DFT results

EuBaF4 [R-3m, No. 166] by PBEsol with Hubbard-I f levels → DFT+Hubbard-I bandgap, when zero or bounded by a 4f state 3.3 eV